DFT results

Within DFT-LDA, the (110) surface of MnAuCuAl (F-43m) (4.3 Å film) is found to have an electronic DOS in a window of about ±0.2 eV centered on the Fermi energy of 0.524 states/eV per atom and a largest on-site spin moment of 4.003 μ_B.

Within r²SCAN+SOC, the (11-20) facet of VTa2NbC4 (R-3m) (7.7 Å slab) is found to have an electronic DOS in a window of about ±0.2 eV centered on the Fermi energy of 0.498 states/eV per atom.

Within DFT (PBEsol), the (110) facet of Mg3ZrPt2 (Pmc21) (11.2 Å slab) is found to have an electronic DOS in a window of about ±0.2 eV centered on the Fermi energy of 0.600 states/eV per atom.

The (100) facet of V2MoO6 (P42/mnm) (9.3 Å slab) was studied in WC, where its electronic DOS in a window of about ±0.2 eV centered on the Fermi energy equals 0.469 states/eV per atom, its spin polarization near EF equals 29.33 % and its largest on-site spin moment equals 0.916 μ_B.

Within DFT (PBEsol), Co2Fe (I4/mcm) is found to have an electronic DOS in a window of about ±0.2 eV centered on the Fermi energy of 1.131 states/eV per atom, a spin polarization near EF of 2.25 % and a largest on-site spin moment of 1.653 μ_B.

The (110) facet of Zr3ZnIn2 (P4/mmm) (4.4 Å slab) was studied in HSE06 hybrid DFT, where its electronic DOS in a window of about ±0.2 eV centered on the Fermi energy equals 1.203 states/eV per atom.

A (110) surface slab of Pd5Sn (roughly 9 Å in thickness, a {111} face of the cubic parent, outermost palladium substituted with nickel) was studied in r2SCAN meta-GGA, where its electronic DOS in a window of about ±0.2 eV centered on the Fermi energy equals 0.771 states/eV per atom, its spin polarization near EF equals -46.65 % and its largest on-site spin moment equals 1.028 μ_B.

Within r²SCAN+D3(BJ)-ATM, La2RuAlO6 (R-3) is found to have an electronic DOS in a window of about ±0.2 eV centered on the Fermi energy of 0.425 states/eV per atom, a spin polarization near EF of -99.84 % and a largest on-site spin moment of 0.647 μ_B.